{"formula": "tetragonal CdNi2O4", "sg": "#141", "case": "start: HSE06", "xc": "spin-polarised G0W0 from HSE06 (with r²SCAN+U's spin-orbit coupling added)", "fundamental gap from one-shot GW on top of HSE06 including spin–orbit effects [eV]": 1.86, "conduction band edge spin splitting (HSE06+G0W0 with SOC) [eV]": 0.51, "separation between the CBM and the lowest empty d state in spin-orbit-corrected one-shot GW starting from HSE06 [eV]": 0.00}